DFT results

| Crystal | Case | Theory | H–N bond length of the newly formed bond in the product [angstrom] |
|---|---|---|---|
| clean TiN (100) facet | reaction Hf(NMe2)4 → C8H23HfN4* + H* (by C-H scission, with the H going to the surface's N; Hf(NMe2)4 = tetrakis(dimethylamido)hafnium), in-plane cell area 1.16 nm² | r2SCAN+rVV10 | 1.04 |